{"compound": "IrPdGe2Si2", "space_group": "R-3m", "method": "PBEsol", "formation energy [eV/atom]": -0.30}
{"compound": "USbTe", "space_group": "I4/mmm", "method": "PBEsol", "lowest optical phonon at the zone centre (negative if imaginary) [cm⁻¹]": 53.95}
{"compound": "Ta2Ni3", "space_group": "P4/nmm", "system": "biaxially strained by -1% in the (001) plane", "method": "SevenNet-l3i5 (machine-learned potential)", "volume [Å³/atom]": 13.6}
{"compound": "chromium nitride (CrN)", "space_group": "P63/mmc", "system": "ε_[1-100] = -2%, uniaxial", "method": "r2SCAN", "mean transverse strain [%]": 0.425}
{"compound": "tritin tetroxide (Sn3O4)", "space_group": "P21/c", "method": "r2SCAN+rVV10", "computed smallest direct gap [eV]": 2.360}
{"compound": "Mg6Te5Se", "space_group": "C2/m", "method": "PBEsol", "volume [Å³/atom]": 24.8}
{"compound": "Ca3Hg3As2Sb", "space_group": "P-62m", "method": "r2SCAN", "remark": "doubtful: the cell is unstable against strain in DFT", "elastic constant C11 [GPa]": 52.66, "elastic constant C12 [GPa]": 69.68, "elastic constant C13 [GPa]": 27.84, "elastic constant C33 [GPa]": 88.63, "elastic constant C44 [GPa]": -0.03}
{"compound": "ordered VPtSe3.5Te0.5", "space_group": "P3m1", "system": "in the ferromagnetic phase", "method": "vdW-DF2", "remark": "doubtful: it includes the strain energy of another functional's geometry", "formation energy [eV/atom]": -0.31}
{"compound": "Nb3Al2Mo4", "space_group": "P-3m1", "method": "r2SCAN", "volume [Å³/atom]": 16.4}
{"compound": "YLuAu6", "space_group": "Pmm2", "system": "ε_[001] = -0.75%, uniaxial", "method": "r2SCAN-L", "computed band gap [eV]": 0.00}
{"compound": "krypton (Kr)", "space_group": "Fm-3m", "system": "biaxially strained by +2% in the (111) plane", "method": "PBEsol+D3(BJ)+SOC", "remark": "doubtful", "hole mass (harmonic mean over directions) [m_e]": 2.763}
{"compound": "Mg4Ta2O9", "space_group": "P3c1", "method": "PBEsol", "remark": "doubtful", "electron effective mass [m_e]": 3.76}
{"compound": "Sr2Ir", "space_group": "Fm-3m", "method": "r2SCAN-L", "formation energy [eV/atom]": -0.18}
{"compound": "Sc2Zr3N4", "space_group": "P-3m1", "method": "vdW-DF3-opt1", "volume [Å³/atom]": 12.9}
{"compound": "BeZn6Te7", "space_group": "R3", "method": "HSEsol", "computed band gap [eV]": 2.53}
{"compound": "CsLiOsO4", "space_group": "I-4", "method": "r2SCAN", "volume [Å³/atom]": 21.2}
{"compound": "BaAu3Ga", "space_group": "I4mm", "method": "PBEsol+D3(BJ)", "density of states within about 0.2 eV of the Fermi level [states/eV per atom]": 0.456}
{"compound": "NdAlSi2", "space_group": "P-3m1", "method": "r2SCAN", "computed band gap [eV]": 0.00}
{"compound": "C3I3P3", "space_group": "R-3c", "system": "3 GPa", "method": "HSE06+D3", "computed smallest direct gap [eV]": 1.822, "hole mass (harmonic mean over directions) [m_e]": 0.993}
{"compound": "FeSbTe", "space_group": "P21/c", "system": "ε_[100] = +2.25%, uniaxial", "method": "HSE06", "volume [Å³/atom]": 20.2}
{"compound": "GdAlH6", "space_group": "R-3m", "method": "PBEsol", "formation energy [eV/atom]": -0.35}
{"compound": "Nb3Cu", "space_group": "Cmmm", "method": "PBEsol", "remark": "without LO-TO splitting", "highest zone-center phonon [cm-1]": 232}
{"compound": "Mn2OsSi", "space_group": "F-43m", "method": "PBEsol", "magnetic moment [μB/atom]": 0.51}
{"compound": "ZnPd2In", "space_group": "P4/mmm", "method": "vdW-DF-cx", "density of states within about 0.2 eV of the Fermi level [states/eV per atom]": 0.405, "mean Fermi velocity [10⁵ m/s]": 7.224, "shear modulus (Hill average) [GPa]": 32.72, "Young's modulus (Hill average) [GPa]": 91.20, "energy relative to the Fm-3m structure [meV/atom]": 7.55, "Poisson's ratio (Hill average)": 0.393}